Calculated properties

| Crystal | Symmetry | System | observed | Functional | Remark | Result |
|---|---|---|---|---|---|---|
| β-Y2Si2O7 | C2/m | Ag substituting for Y, 1 in 6 | - | r2SCAN | - | cell parameter a 6.841 Å; cell length b 8.931 Å; c lattice constant 4.731 Å; average nearest-neighbor distance at the 6-coordinate dopant site 2.214 Å; volume change per atom -1.247 % |
| zinc-blende CdTe | F-43m, #216 | Cd-site Ni, 1-in-16 replacement | undoped CdTe (sphalerite, F-43m): band gap = 1.5 eV (at Γ) | DD-RSH-CAM | doubtful | computed widest band gap in the vicinity of the Fermi level 1.354 eV; computed gap between the highest occupied and lowest unoccupied levels 1.354 eV |
| tetragonal Mg4ScZn5 | P4/mmm, #123 | (110) facet, thickness t = 9.2 Å | - | MS-PBEl | doubtful: it includes the strain energy of another functional's geometry | surface energy γ 0.89 J/m² |
| hexagonal BeCrLa3S7 | P6_3, #173 | neutral S-site vacancy (site 1 of 3), 24-atom host supercell | - | GAM | not the ground state | total magnetic moment per cell 8 μ_B; highest spin moment of any atom 3.660 μ_B |
| tetragonal Ir2NbRh | P4/mmm, #123 | - | - | LDA | - | density of states N(E) averaged over approximately E_F ± 0.4 eV 0.489 states/eV per atom |
| Ga3AlSeTe5 | Cm | (010) surface, 6.2 Å film | - | PBEsol | - | electron affinity χ 4.30 eV |
| Pb6Cd2SeTe7 | Pm | neutral Cd-on-Pb antisite (site 6 of 6), 32-atom cell, from the pure elements | - | rev-vdW-DF2 | doubtful: it includes the strain energy of another functional's geometry | defect formation energy 0.24 eV |
| Hf5SSe9 | Cm | sheet, 2 layers | - | r²SCAN+D3(BJ) | - | hole effective mass (harmonic mean over directions) 0.206 mₑ |